First-principles data

* monoclinic (P21/c) HfO2 with Sc on 3.12% of the cation sites and Nb on 3.12% of the cation sites, stress-free, one quasi-random Hf30ScNbO64 cell: HSE06 on r²SCAN+rVV10 geometries (remark: not checked against measurements) highest occupied level relative to that of the polar Pca2_1 phase, aligned at the anions 0.04 eV, CBM position referenced to the CBM of the polar Pca21 phase, using anion alignment -0.06 eV
* HfO2 with the monoclinic P21/c structure, Al acceptors on 6.25% of the cation sublattice, O-site vacancies (1.56%) providing charge compensation, zero stress, one Hf30Al2O63 special quasirandom structure (SQS): HSE06 on r²SCAN+rVV10 geometries (remark: not checked against measurements) highest occupied level relative to that of the polar Pca2_1 phase, aligned at the anions 0.07 eV, CBM position referenced to the CBM of the polar Pca21 phase, using anion alignment 0.33 eV
* antipolar Pbca-HfO2 with 6.25% of the host cations replaced by erbium and 1.56% of the oxygen sites left vacant to compensate, zero stress, one Hf30Er2O63 special quasirandom structure (SQS): HSE06 on r²SCAN+rVV10 geometries (remark: not checked against measurements; 4f levels left out) highest occupied level relative to that of the polar Pca2_1 phase, aligned at the anions -0.13 eV, CBM position referenced to the CBM of the polar Pca21 phase, using anion alignment 0.40 eV
* tetragonal (P42/nmc) Hf0.5Zr0.5O2 with Ce on 18.8% of the cation sites, stress-free, one quasi-random Hf13Zr13Ce6O64 cell: HSE06 on r²SCAN+rVV10 geometries (remark: not checked against measurements; the tetragonal cell is distorted, and is tetragonal only on average) highest occupied level relative to that of the polar Pca2_1 phase, aligned at the anions -0.08 eV, CBM position referenced to the CBM of the polar Pca21 phase, using anion alignment -0.06 eV
* antipolar Pbca-ZrO2 with 3.12% of the host cations replaced by nickel and 1.56% of the oxygen sites left vacant to compensate, zero stress, one Zr31NiO63 special quasirandom structure (SQS): HSE06 on r²SCAN+rVV10 geometries (remark: not checked against measurements) highest occupied level relative to that of the polar Pca2_1 phase, aligned at the anions -0.18 eV, CBM position referenced to the CBM of the polar Pca21 phase, using anion alignment -0.05 eV
* Dy-doped tetragonal (P42/nmc) Hf0.5Zr0.5O2 with Dy on 18.8% of cation sites and compensating vacancies on 4.69% of O sites, zero stress, one Hf13Zr13Dy6O61 special quasirandom structure (SQS): HSE06 on r²SCAN+rVV10 geometries (remark: not checked against measurements; the polar phase is strongly distorted; a more distorted form of the stress-free polar phase is lower; the tetragonal cell is distorted, and is tetragonal only on average; nearer to cubic than to tetragonal; 4f levels left out) highest occupied level relative to that of the polar Pca2_1 phase, aligned at the anions -0.02 eV, CBM position referenced to the CBM of the polar Pca21 phase, using anion alignment 0.24 eV
* t-phase HfO2 (P42/nmc) doped with 6.25% V (cation-site basis) and 3.12% N (anion-site basis), zero stress, one Hf30V2O62N2 special quasirandom structure (SQS): HSE06 on r²SCAN+rVV10 geometries (remark: not checked against measurements) highest occupied level relative to that of the polar Pca2_1 phase, aligned at the anions 0.01 eV, CBM position referenced to the CBM of the polar Pca21 phase, using anion alignment 0.42 eV
* HfO2 with the monoclinic P21/c structure, Sm acceptors on 18.8% of the cation sublattice, O-site vacancies (4.69%) providing charge compensation, zero stress, one Hf26Sm6O61 special quasirandom structure (SQS): HSE06 on r²SCAN+rVV10 geometries (remark: not checked against measurements; the polar phase is strongly distorted; 4f levels left out) highest occupied level relative to that of the polar Pca2_1 phase, aligned at the anions -0.05 eV, CBM position referenced to the CBM of the polar Pca21 phase, using anion alignment -0.04 eV
* Hf0.5Zr0.5O2 with the monoclinic P21/c structure, Lu acceptors on 18.8% of the cation sublattice, O-site vacancies (4.69%) providing charge compensation, zero stress, one Hf13Zr13Lu6O61 special quasirandom structure (SQS): HSE06 on r²SCAN+rVV10 geometries (remark: not checked against measurements; the polar phase is strongly distorted; the monoclinic phase is strongly distorted) highest occupied level relative to that of the polar Pca2_1 phase, aligned at the anions -0.01 eV, CBM position referenced to the CBM of the polar Pca21 phase, using anion alignment 0.36 eV
* antipolar Pbca-Hf0.5Zr0.5O2 with 9.38% of the host cations replaced by nickel and 4.69% of the oxygen sites left vacant to compensate, zero stress, one Zr15Hf14Ni3O61 special quasirandom structure (SQS): HSE06 on r²SCAN+rVV10 geometries (remark: not checked against measurements; an electronic state is unsure) highest occupied level relative to that of the polar Pca2_1 phase, aligned at the anions -0.25 eV, CBM position referenced to the CBM of the polar Pca21 phase, using anion alignment -0.30 eV
* m-phase ZrO2 (P21/c), Si dopant at 3.12% of cation sites, non-charge-compensated O vacancies at 3.12% of O sites, zero stress, one Zr31SiO62 special quasirandom structure (SQS): HSE06 on r²SCAN+rVV10 geometries (remark: not checked against measurements) highest occupied level relative to that of the polar Pca2_1 phase, aligned at the anions -0.01 eV, CBM position referenced to the CBM of the polar Pca21 phase, using anion alignment -0.39 eV
* tetragonal (P42/nmc) Hf0.25Zr0.75O2 doped with 6.25 at.% Ge (cation basis), zero stress, one Zr23Hf7Ge2O64 special quasirandom structure (SQS): HSE06 on r²SCAN+rVV10 geometries (remark: not checked against measurements) highest occupied level relative to that of the polar Pca2_1 phase, aligned at the anions -0.09 eV, CBM position referenced to the CBM of the polar Pca21 phase, using anion alignment 0.29 eV
* Al/F co-doped o-Hf0.5Zr0.5O2 (nonpolar Pbcn, Al on 3.12% of cation sites, F on 1.56% of anion sites), zero stress, one Zr16Hf15AlO63F special quasirandom structure (SQS): HSE06 on r²SCAN+rVV10 geometries (remark: not checked against measurements) highest occupied level relative to that of the polar Pca2_1 phase, aligned at the anions -0.33 eV, CBM position referenced to the CBM of the polar Pca21 phase, using anion alignment 0.09 eV
* In/Nb co-doped tetragonal ZrO2 (P42/nmc) with 12.5% In and 12.5% Nb on the cation sites, zero stress, one Zr24In4Nb4O64 special quasirandom structure (SQS): HSE06 on r²SCAN+rVV10 geometries (remark: not checked against measurements) highest occupied level relative to that of the polar Pca2_1 phase, aligned at the anions -0.13 eV, CBM position referenced to the CBM of the polar Pca21 phase, using anion alignment 0.08 eV
* Gd-doped tetragonal (P42/nmc) ZrO2 with Gd on 6.25% of cation sites and compensating vacancies on 1.56% of O sites, zero stress, one Zr30Gd2O63 special quasirandom structure (SQS): HSE06 on r²SCAN+rVV10 geometries (remark: not checked against measurements; 4f levels left out) highest occupied level relative to that of the polar Pca2_1 phase, aligned at the anions -0.14 eV, CBM position referenced to the CBM of the polar Pca21 phase, using anion alignment 0.46 eV
* tetragonal (P42/nmc) HfO2 with Al on 12.5% of the cation sites and compensating vacancies on 3.12% of the O sites, with the dopants filling adjacent cation planes in turn, normal to the polar phase's a axis, fully relaxed Hf28Al4O62 supercell: HSE06 on r²SCAN+rVV10 geometries (remark: not checked against measurements; the tetragonal cell is distorted, and is tetragonal only on average) highest occupied level relative to that of the polar Pca2_1 phase, aligned at the anions -0.06 eV, CBM position referenced to the CBM of the polar Pca21 phase, using anion alignment 0.20 eV
* Lu,Ta co-doped antipolar orthorhombic Pbca Hf0.5Zr0.5O2 with 12.5% Lu and 12.5% Ta on the cation sites, zero stress, one Hf12Zr12Lu4Ta4O64 special quasirandom structure (SQS): HSE06 on r²SCAN+rVV10 geometries (remark: not checked against measurements) highest occupied level relative to that of the polar Pca2_1 phase, aligned at the anions -0.06 eV, CBM position referenced to the CBM of the polar Pca21 phase, using anion alignment -0.14 eV
* antipolar orthorhombic (Pbca) HfO2 with Gd on 6.25% of the cation sites, Ce on 3.12% of the cation sites and compensating vacancies on 1.56% of the O sites, stress-free, one quasi-random Hf29Gd2CeO63 cell: HSE06 on r²SCAN+rVV10 geometries (remark: not checked against measurements; 4f levels left out) highest occupied level relative to that of the polar Pca2_1 phase, aligned at the anions -0.09 eV, CBM position referenced to the CBM of the polar Pca21 phase, using anion alignment 0.25 eV
* tetragonal (P42/nmc) Hf0.5Zr0.5O2 co-doped with La on 12.5% and Ce on 6.25% of the cation sites, with compensating vacancies on 3.12% of the O sites, zero stress, one Hf13Zr13La4Ce2O62 special quasirandom structure (SQS): HSE06 on r²SCAN+rVV10 geometries (remark: not checked against measurements; the polar phase is strongly distorted; the tetragonal cell is distorted, and is tetragonal only on average) highest occupied level relative to that of the polar Pca2_1 phase, aligned at the anions 0.05 eV, CBM position referenced to the CBM of the polar Pca21 phase, using anion alignment 0.17 eV
* Gd,Ta co-doped antipolar orthorhombic Pbca HfO2 with 3.12% Gd and 3.12% Ta on the cation sites, zero stress, one Hf30GdTaO64 special quasirandom structure (SQS): HSE06 on r²SCAN+rVV10 geometries (remark: not checked against measurements; 4f levels left out) highest occupied level relative to that of the polar Pca2_1 phase, aligned at the anions -0.13 eV, CBM position referenced to the CBM of the polar Pca21 phase, using anion alignment -0.05 eV
* antipolar Pbca-ZrO2 with 9.38% of the host cations replaced by magnesium and 4.69% of the oxygen sites left vacant to compensate, zero stress, one Zr29Mg3O61 special quasirandom structure (SQS): HSE06 on r²SCAN+rVV10 geometries (remark: not checked against measurements; a more distorted form of the stress-free polar phase is lower) highest occupied level relative to that of the polar Pca2_1 phase, aligned at the anions -0.16 eV, CBM position referenced to the CBM of the polar Pca21 phase, using anion alignment 0.03 eV
* orthorhombic Pbca (antipolar) Hf0.5Zr0.5O2 doped with W at a 6.25% cation-site fraction, charge balanced by cation vacancies at a 3.12% cation-site fraction, zero stress, one Zr15Hf14W2O64 special quasirandom structure (SQS): HSE06 on r²SCAN+rVV10 geometries (remark: not checked against measurements) highest occupied level relative to that of the polar Pca2_1 phase, aligned at the anions 0.06 eV, CBM position referenced to the CBM of the polar Pca21 phase, using anion alignment -0.13 eV
* monoclinic HfO2 (P21/c) alloyed with Ti at 12.5% of the metal sites, zero stress, one Hf28Ti4O64 special quasirandom structure (SQS): HSE06 on r²SCAN+rVV10 geometries (remark: not checked against measurements) highest occupied level relative to that of the polar Pca2_1 phase, aligned at the anions 0.04 eV, CBM position referenced to the CBM of the polar Pca21 phase, using anion alignment 0.05 eV
* tetragonal (P42/nmc) ZrO2 doped with 25 at.% Sn (cation basis), zero stress, one Zr24Sn8O64 special quasirandom structure (SQS): HSE06 on r²SCAN+rVV10 geometries (remark: not checked against measurements; the tetragonal cell is distorted, and is tetragonal only on average) highest occupied level relative to that of the polar Pca2_1 phase, aligned at the anions -0.02 eV, CBM position referenced to the CBM of the polar Pca21 phase, using anion alignment 0.08 eV
* P21/c HfO2 co-doped with 6.25% Gd and 6.25% Sc on the cation sublattice, charge-compensated by vacancies on 3.12% of O sites, zero stress, one Hf28Gd2Sc2O62 special quasirandom structure (SQS): HSE06 on r²SCAN+rVV10 geometries (remark: not checked against measurements; 4f levels left out) highest occupied level relative to that of the polar Pca2_1 phase, aligned at the anions -0.05 eV, CBM position referenced to the CBM of the polar Pca21 phase, using anion alignment 0.31 eV
* antipolar Pbca-ZrO2 with 6.25% of the host cations replaced by aluminum and 1.56% of the oxygen sites left vacant to compensate, zero stress, one Zr30Al2O63 special quasirandom structure (SQS): HSE06 on r²SCAN+rVV10 geometries (remark: not checked against measurements) highest occupied level relative to that of the polar Pca2_1 phase, aligned at the anions -0.01 eV, CBM position referenced to the CBM of the polar Pca21 phase, using anion alignment 0.09 eV
* monoclinic P21/c HfO2 co-doped with Lu (12.5%) and Ta (12.5%) on the cation sublattice, zero stress, one Hf24Lu4Ta4O64 special quasirandom structure (SQS): HSE06 on r²SCAN+rVV10 geometries (remark: not checked against measurements) highest occupied level relative to that of the polar Pca2_1 phase, aligned at the anions 0.02 eV, CBM position referenced to the CBM of the polar Pca21 phase, using anion alignment -0.20 eV
* monoclinic (P21/c) ZrO2 with Nb on 12.5% of the cation sites and N on 6.25% of the anion sites, stress-free, one quasi-random Zr28Nb4O60N4 cell: HSE06 on r²SCAN+rVV10 geometries (remark: not checked against measurements) highest occupied level relative to that of the polar Pca2_1 phase, aligned at the anions -0.10 eV, CBM position referenced to the CBM of the polar Pca21 phase, using anion alignment 0.04 eV
* Pbcn-phase HfO2 with Co substituting 9.38% of the cations, compensated by O vacancies at 4.69% of O sites, zero stress, one Hf29Co3O61 special quasirandom structure (SQS): HSE06 on r²SCAN+rVV10 geometries (remark: not checked against measurements) highest occupied level relative to that of the polar Pca2_1 phase, aligned at the anions -0.17 eV, CBM position referenced to the CBM of the polar Pca21 phase, using anion alignment 0.00 eV
* monoclinic (P21/c) HfO2 with Te on 12.5% of the cation sites, stress-free, one quasi-random Hf28Te4O64 cell: HSE06 on r²SCAN+rVV10 geometries (remark: not checked against measurements) highest occupied level relative to that of the polar Pca2_1 phase, aligned at the anions 0.10 eV, CBM position referenced to the CBM of the polar Pca21 phase, using anion alignment -0.19 eV
* cerium-doped tetragonal HfO2 (space group P42/nmc) with clustered, neighbouring dopants occupying 12.5% of the cation sites, fully relaxed Hf28Ce4O64 supercell: HSE06 on r²SCAN+rVV10 geometries (remark: not checked against measurements; the tetragonal cell is distorted, and is tetragonal only on average) highest occupied level relative to that of the polar Pca2_1 phase, aligned at the anions -0.07 eV, CBM position referenced to the CBM of the polar Pca21 phase, using anion alignment -0.03 eV
* monoclinic (P21/c) phase of HfO2 doped with Si at 6.25% of cation sites in a planar arrangement filling adjacent cation layers in sequence, perpendicular to the polar phase's c axis, fully relaxed Hf30Si2O64 supercell: HSE06 on r²SCAN+rVV10 geometries (remark: not checked against measurements) highest occupied level relative to that of the polar Pca2_1 phase, aligned at the anions 0.04 eV, CBM position referenced to the CBM of the polar Pca21 phase, using anion alignment -0.26 eV